Computed values

r²SCAN+rVV10 gives the reaction benzotriazole → C6H5N3* (with its ring open) on Cu(111) (clean surface) (lateral cell area: 0.88 nm²) a Bader charge of the reacting Cu atom at the transition state of 0.20 e.